{"formula": "Ti2CoAl3", "sg": "R-3m, No. 166", "xc": "DFT (PBEsol)", "formation energy per atom [eV atom⁻¹]": -0.43}
{"formula": "Pd3Si", "sg": "C2/m, No. 12", "xc": "BEEF-vdW", "formation energy per atom [eV atom⁻¹]": -0.50, "expt.": "Pd3Si (Pnma): formation enthalpy -252.3 kJ/mol"}
{"formula": "Be2Sn2P3As", "sg": "C2, No. 5", "xc": "hybrid DFT (HSE06)", "formation energy per atom [eV atom⁻¹]": -0.28}
{"formula": "Sn2Ge3", "sg": "R3m, No. 160", "xc": "rev-vdW-DF2", "formation energy per atom [eV atom⁻¹]": 0.04}
{"formula": "B3P2Sb", "sg": "P-4m2, No. 115", "xc": "r2SCAN+SOC", "formation energy per atom [eV atom⁻¹]": -0.09}
{"formula": "Sb4Se4TeS", "sg": "P2/m, No. 10", "xc": "rVV10", "formation energy per atom [eV atom⁻¹]": -0.22}
{"formula": "Fe2CoNiPd4P4", "sg": "I-42m", "xc": "optB88-vdW", "formation energy per atom [eV atom⁻¹]": -0.54}
{"formula": "BaSrCdF6", "sg": "Imm2, No. 44", "xc": "DFT (PBEsol)", "formation energy per atom [eV atom⁻¹]": -3.30}
{"formula": "Ga4AlP5", "sg": "I-4, No. 82", "xc": "optB86b-vdW", "remark": "doubtful: it includes the strain energy of another functional's geometry", "formation energy per atom [eV atom⁻¹]": -0.46}
{"formula": "LiIrS2", "sg": "P63/mmc, No. 194", "xc": "DFT (PBEsol)", "formation energy per atom [eV atom⁻¹]": -0.69}
{"formula": "La2Ru4SiGe3N2", "sg": "Amm2, No. 38", "xc": "PET-OMat-S (machine-learned potential)", "formation energy per atom [eV atom⁻¹]": -0.57}
{"formula": "FeV2S6", "sg": "C2/m, No. 12", "xc": "r2SCAN+D3(BJ)", "formation energy per atom [eV atom⁻¹]": -0.85}
{"formula": "Ga4Se3S", "sg": "P63mc, No. 186", "xc": "r2SCAN+D3(BJ)", "formation energy per atom [eV atom⁻¹]": -0.71}
{"formula": "Cd3SnTe4", "sg": "I-42m, No. 121", "xc": "PET-OMat-S (machine-learned potential)", "formation energy per atom [eV atom⁻¹]": -0.35}
{"formula": "Ag2ZnSnS4", "sg": "I-42m", "xc": "hybrid DFT (HSE06)", "formation energy per atom [eV atom⁻¹]": -0.49}
{"formula": "Ba2Ag8ZnHg", "sg": "P-6m2", "xc": "DFT (PBEsol)", "formation energy per atom [eV atom⁻¹]": -0.19}